DFT results

1. 5-layer MoS$_2$ with AbA BcB AbA BaB AbA stacking, stacking written from the bottom layer up, anion sites capitalized: DFT (LDA) (remark: not checked against measurements) perpendicular separation of neighbouring atomic planes across the gap between layers 1 and 2 from the bottom 2.893 Å, perpendicular separation of neighbouring atomic planes across the gap between layers 2 and 3 from the bottom 2.898 Å, perpendicular separation of neighbouring atomic planes across the gap between layers 3 and 4 from the bottom 2.929 Å, perpendicular separation of neighbouring atomic planes across the gap between layers 4 and 5 from the bottom 2.926 Å
2. stack of MoSe2, MoSe2 and WSe2 (bottom to top) in AbA BcB AbA stacking, stacking notation starts at the bottom, capitals mark anions, common in-plane lattice imposed on the layers: r2SCAN+rVV10 (remark: not checked against measurements) perpendicular separation of neighbouring atomic planes across the gap between layers 1 and 2 from the bottom 3.248 Å, perpendicular separation of neighbouring atomic planes across the gap between layers 2 and 3 from the bottom 3.258 Å
3. 5-layer stack of WS2 in AbA BcB CbC AcA CbC stacking, stacking written from the bottom layer up, anion sites capitalized: optB86b-vdW (remark: not checked against measurements) perpendicular separation of neighbouring atomic planes across the gap between layers 1 and 2 from the bottom 3.067 Å, perpendicular separation of neighbouring atomic planes across the gap between layers 2 and 3 from the bottom 3.074 Å, perpendicular separation of neighbouring atomic planes across the gap between layers 3 and 4 from the bottom 3.066 Å, perpendicular separation of neighbouring atomic planes across the gap between layers 4 and 5 from the bottom 3.068 Å
4. 3-layer stack of InSe in AbbA BccB CbbC stacking, stacking written from the bottom layer up, anion sites capitalized: optB86b-vdW (remark: not checked against measurements) perpendicular separation of neighbouring atomic planes across the gap between layers 1 and 2 from the bottom 3.012 Å, perpendicular separation of neighbouring atomic planes across the gap between layers 2 and 3 from the bottom 3.075 Å
5. 4-layer stack of BN in Ab Ca Ab Bc stacking, stacking written from the bottom layer up, anion sites capitalized: optB86b-vdW (remark: not checked against measurements) perpendicular separation of neighbouring atomic planes across the gap between layers 1 and 2 from the bottom 3.256 Å, perpendicular separation of neighbouring atomic planes across the gap between layers 2 and 3 from the bottom 3.248 Å, perpendicular separation of neighbouring atomic planes across the gap between layers 3 and 4 from the bottom 3.258 Å
6. 5-layer stack of WSe2 in AbA CaC AbA BcB CbC stacking, stacking written from the bottom layer up, anion sites capitalized: r2SCAN+rVV10 perpendicular separation of neighbouring atomic planes across the gap between layers 1 and 2 from the bottom 3.280 Å, perpendicular separation of neighbouring atomic planes across the gap between layers 2 and 3 from the bottom 3.272 Å, perpendicular separation of neighbouring atomic planes across the gap between layers 3 and 4 from the bottom 3.271 Å, perpendicular separation of neighbouring atomic planes across the gap between layers 4 and 5 from the bottom 3.265 Å
7. 6-layer stack of H-MoTe2 in AbA BcB AbA BcB AbA BcB stacking, stacking written from the bottom layer up, anion sites capitalized: optB86b-vdW (remark: not checked against measurements) perpendicular separation of neighbouring atomic planes across the gap between layers 1 and 2 from the bottom 3.447 Å, perpendicular separation of neighbouring atomic planes across the gap between layers 2 and 3 from the bottom 3.451 Å, perpendicular separation of neighbouring atomic planes across the gap between layers 3 and 4 from the bottom 3.451 Å, perpendicular separation of neighbouring atomic planes across the gap between layers 4 and 5 from the bottom 3.450 Å, perpendicular separation of neighbouring atomic planes across the gap between layers 5 and 6 from the bottom 3.449 Å